Si(100)-(2×1), with one H on each dimer atom, then modified (H replaced by F: 6.8 per nm²), recoil ejection of SiF from the surface, kick along the outward normal to the group SiF as a whole, which has 3 Si-Si bonds to the surface and whose Si lies 1.51 Å below the highest atom, 1.18 nm² cell at 0 K, one trajectory after a recoil of 8.461 eV by r2SCAN molecular dynamics → local moment μ(SiF) (within atomic spheres, t = 9.01 fs) 0.00 Bohr magnetons, local moment μ(SiF) (within atomic spheres, t = 18.86 fs) 0.00 Bohr magnetons, local moment μ(SiF) (within atomic spheres, t = 30.74 fs) 0.17 Bohr magnetons, local moment μ(SiF) (within atomic spheres, t = 45.5 fs) 0.13 Bohr magnetons, local moment μ(SiF) (within atomic spheres, t = 61.26 fs) 0.00 Bohr magnetons, local moment μ(SiF) (within atomic spheres, t = 81.16 fs) 0.00 Bohr magnetons